Computed values

Crystal	System	Theory	Remark	Density of atomic contacts across the interface between film-side Sc and electrode-side Re [per nm²]	Minimum Sc(film)–Re(electrode) interatomic distance d_min [Å]	Average contact length d_avg from scandium in the film to rhenium in the electrode [Å]
a shorted capacitor of wurtzite Al0.67Sc0.33N (0001) between Re(0001) electrodes	8 cation planes thick, ordered alloy with zigzag chains of the rarer cation, hcp Re strained to fit the film, abrupt single-domain model, at the interface that the polarization points away from	r2SCAN+rVV10	not checked against measurements	14.5	2.80	3.18